At the B1WC level, monoclinic SrMg5Te6 in C2/m, monoclinic shows a calculated band-gap energy of 1.76 eV.
At the MN15 level, SrHSI in P63mc (on the lattice of SrHSBr) shows a calculated band-gap energy of 5.92 eV.
At the r2SCAN level, triclinic In6Te3Se2S in P1, triclinic shows a calculated band-gap energy of 0.95 eV.
At the LDA level, tetragonal Hf2TaRu in P4/mmm, tetragonal shows a calculated band-gap energy of 0.00 eV.
At the PBEsol level, monoclinic ordered Sr0.75Ca0.25Sb2 in Cm, monoclinic shows a calculated band-gap energy of 0.00 eV.
At the r2SCAN level, monoclinic WHf2S2Se4 in C2, monoclinic shows a calculated band-gap energy of 0.00 eV.
According to DD-r²SCANH, triclinic IBrCl2 in P-1, triclinic (at 4 GPa) has a calculated band-gap energy of 2.72 eV.
According to HSEsol, tetragonal TiZrBi in I4/mmm, tetragonal has a calculated band-gap energy of 0.00 eV.
At the HISS level, monoclinic Nb2CdCl6 in C2/m, monoclinic shows a calculated band-gap energy of 0.00 eV.
At the DSH level, tetragonal ruthenium tetroxide in I-42m, tetragonal (at 6 GPa) shows a calculated band-gap energy of 4.55 eV.
According to HSE06, tetragonal lead tetrafluoride in I41/amd, tetragonal has a calculated band-gap energy of 3.53 eV.
According to HSE06, Cd3HgSe4 in Pm-3m has a calculated band-gap energy of 0.00 eV.